Calculated properties

Q: What does r2SCAN ΔSCF give for an O atom (neighbours Ga at 1.87 Å (which has 4 O), Ga at 1.90 Å (4 O), In at 2.13 Å (5 O); 2.42 Å from the defect) at an O vacancy (charge +2; the missing O was bonded to 3 In and 1 Ga; nearest metals In at 2.2 Å, Ga at 2.4 Å, In at 2.4 Å, In at 2.6 Å and Ga at 3.4 Å) in amorphous InGaZnO4 (remark: not checked against measurements; a learned potential made the glass; without the cell's charged background, about 0.2 eV higher per unit of positive charge)?
A: The core-level O 1s binding-energy shift (relative to its element's mean in the defect-free film) is 1.12 eV.